PET-OMat-S+D3(BJ) (machine-learned potential) run on RbVN2 (Fd-3m, cubic), neutral vacancy on the vanadium sublattice (v_V), 32-atom supercell, referenced to the pure elements finished: formation energy = 10.80 eV
optB88-vdW run on Cs2LuAgCl6 (Fm-3m, cubic), neutral Ag-on-Cs antisite (Ag_Cs), 40-atom supercell, referenced to the pure elements (remark: doubtful: it includes the strain energy of another functional's geometry) finished: formation energy = 5.08 eV
HSE12s run on Ti8AlC4 (I4/m, tetragonal), neutral vacancy on the Ti sublattice (V_Ti) (site 2 of 2), 26-site supercell finished: average DOS within approximately ±0.4 eV of the Fermi level = 0.435 states/eV per atom
GGA-PBEsol run on (311) L12 NbRh3 surface, film thickness 3.5 Å finished: surface energy σ = 3.06 J/m2
GGA-PBEsol run on WIr, slab cut parallel to the (110) plane, roughly 8 Å in thickness, outermost Ir sites occupied by Rh finished: E_vac − EF = 4.36 eV
GGA-PBEsol run on (001) LaRhBN surface (P4/nmm, tetragonal), film thickness 14.9 Å finished: average DOS within approximately ±0.2 eV of the Fermi level = 0.239 states/eV per atom
HSE run on ZrTi2Al5 (C2/m), neutral Al-on-Ti antisite, 32-atom cell, from the pure elements (remark: doubtful: it includes the strain energy of another functional's geometry) finished: formation energy = 0.39 eV
SCAN run on Ta2Nb2Cr3 (P3m1, trigonal) (remark: doubtful: it includes the strain energy of another functional's geometry) finished: E_f = 0.03 eV/atom
GGA-PBEsol run on (101) ordered NiGa0.8Al0.2 surface (P4/mmm, tetragonal), film thickness 8.5 Å finished: E_vac − EF = 4.71 eV
r²SCAN run on (110) Nb2Mo3 surface (P4/mmm, tetragonal), film thickness 9.0 Å finished: E_vac − EF = 4.42 eV
LDA run on Ni2AgAl3 (P3m1), Co substituting for Ni (6-fold site), 1 in 8 (remark: doubtful: it includes the strain energy of another functional's geometry) finished: substitution energy E_sub = 0.32 eV
r²SCAN run on Sr4YTe5 (I4/m, tetragonal) finished: atomic volume = 35.5 A^3/atom
AM05 run on (110) LaTa2Fe3 surface (P4/mmm, tetragonal), film thickness 6.4 Å finished: average DOS within approximately ±0.2 eV of the Fermi level = 1.339 states/eV per atom, spin polarization ratio near the Fermi energy = -49.80 %, maximum local spin moment = 1.660 μ_B
HISS run on (10-11) Sc3Zr2N4 surface (R-3m, rhombohedral), film thickness 5.5 Å finished: average DOS within approximately ±0.2 eV of the Fermi level = 0.224 states/eV per atom
HSE run on (100) SrPdZnSn2 surface (P4/nmm, tetragonal), film thickness 4.5 Å (remark: doubtful: it includes the strain energy of another functional's geometry) finished: surface energy σ = 0.77 J/m2
r2SCAN+SOC run on WP2 (C2/m), Sn substituting for W, 1 in 12 finished: average DOS within approximately ±0.4 eV of the Fermi level = 0.330 states/eV per atom